Simulation summary

DFT (r2SCAN) run on monoclinic ordered WGe₀.₅Sn₁.₅ [#8] finished: cell length a = 9.584 Å, lattice constant b = 3.513 Å, c-axis lattice parameter = 7.065 Å, D_calc = 11.95 g/cm^3, average distance from each atom to its closest neighbor = 2.788 Å, conventional unit cell angle β = 111.5 degrees
OFR2 run on hexagonal MnNi₆Zn [#187], -3.6% uniaxial deformation along [11̄00] finished: net magnetic moment μ = 0.78 μ_B/atom
DFT-PBEsol run on rhombohedral RaSrSTe [#160], lattice fixed to that of BaSrSTe finished: calculated Eg^dir = 1.903 eV
LDA+SOC run on monoclinic NpCuS₂ [#14] finished: largest atomic spin magnetic moment = 3.271 Bohr magnetons, maximum absolute site-resolved orbital moment m_orb = 2.852 Bohr magnetons
DFT (r2SCAN) run on tetragonal Be₂Cd₃SSe₄ [#119] finished: bulk modulus K = 64 GPa
MACE-MPA-0 (machine-learned potential) run on hexagonal RbY₂TlSe₄ [#187], (112̄0) in-plane biaxial strain of +1% finished: elastic strain energy = 1.358 meV per atom, mean in-plane normal stress in the tension-positive convention = 0.702 GPa
PET-OMat-S (machine-learned potential) run on tetragonal Co₈Cu [#139] finished: Voigt–Reuss–Hill shear modulus = 84.77 GPa, Young's modulus E in the Hill approximation = 218.8 GPa, elastic stiffness constant C11 = 322.7 GPa, elastic stiffness constant C12 = 61.59 GPa, elastic stiffness constant C13 = 140.0 GPa, elastic stiffness constant C33 = 236.3 GPa
DFT (r2SCAN) run on tetragonal RhPdAs [#129], +0.8% uniaxial deformation along [100] finished: c-axis lattice parameter = 6.160 Å, D_calc = 10.10 g/cm^3, average distance from each atom to its closest neighbor = 2.410 Å, shortest Pd nearest-neighbour distance = 2.396 Å, maximum first-shell bond length around palladium = 2.396 Å, mean lateral strain ε_lat = -0.271 %
DFT-PBEsol run on orthorhombic BaSrCuO₂F₂ [#63] (remark: without LO-TO splitting) finished: highest-frequency Γ mode without LO–TO splitting = 411 1/cm
SevenNet-l3i5 (machine-learned potential) run on BaIn2 [P6/mmm] finished: Voigt–Reuss–Hill shear modulus = 7.01 GPa, Young's modulus E in the Hill approximation = 18.74 GPa, elastic stiffness constant C11 = 48.75 GPa, elastic stiffness constant C12 = 25.47 GPa, elastic stiffness constant C13 = 24.10 GPa, elastic stiffness constant C33 = 17.17 GPa
PET-OMat-S (machine-learned potential) run on NbCo4Al5 [P4/mmm] finished: volume per atom = 12.6 A^3/atom
r2SCANh run on cubic HfCrRuAl [#216] finished: largest atomic spin magnetic moment = 3.398 Bohr magnetons
DFT-PBEsol run on tetragonal WMnAs [#129] (remark: not the ground state) finished: lowest zone-centre optic mode frequency (negative when imaginary) = 92.92 1/cm
DFT-PBEsol run on Sc6Ni2Ru3 [Immm] finished: formation energy = -0.47 eV atom⁻¹
DFT-PBEsol run on tetragonal BaMgCu [#129], (001) in-plane biaxial strain of +2% finished: volume per atom = 28.2 A^3/atom
HSE06+D3 run on C4H4O2 [P21], +2% biaxial strain in the (001) plane finished: calculated band gap Eg = 5.02 eV
PET-OMat-S (machine-learned potential) run on rhombohedral ordered Sn₀.₅Ge₀.₂₅Si₀.₂₅ [#166] finished: volume per atom = 29.0 A^3/atom
PET-MAD-S 1.6 (machine-learned potential) run on rhombohedral ordered Ga₀.₆₂₅Al₀.₃₇₅As [#160], -0.5% uniaxial deformation along [112̄0] finished: elastic strain energy = 0.194 meV per atom, stress along the uniaxial loading direction (positive for tension) = -0.540 GPa
DFT-PBEsol run on tetragonal ScPt₅As [#123] finished: bulk modulus K = 217 GPa
OFR2 run on trigonal ordered Sn₀.₃₇₅Si₀.₆₂₅C [#156] finished: density of states N(E) averaged over approximately EF ± 0.4 eV = 0.193 states/eV per atom
HSE06+D3(BJ) run on triclinic C₆H₁₄Cl₂N₂O₂Zn [#2] finished: calculated Eg^dir = 5.750 eV
r2SCAN+rVV10 run on triclinic SnC₂N₂Se₂ [#2], under 1 GPa pressure finished: cell length a = 4.845 Å, lattice constant b = 5.785 Å, c-axis lattice parameter = 10.20 Å, D_calc = 3.922 g/cm^3, average distance from each atom to its closest neighbor = 1.494 Å, shortest Sn nearest-neighbour distance = 2.204 Å
hybrid DFT (HSE06) run on Pb8S5SeTe2 [P2/m] finished: calculated band gap Eg = 0.63 eV
MACE-MPA-0 (machine-learned potential) run on tetragonal Mn₁₄FeCo [#123] finished: elastic stiffness constant C44 = 118.8 GPa, VRH Poisson's ratio = 0.287, longitudinal wave velocity of the polycrystalline aggregate = 5.359 km s⁻¹, speed of sound (shear waves, polycrystal) = 2.931 km s⁻¹, Debye temperature derived from elastic moduli = 436.6 K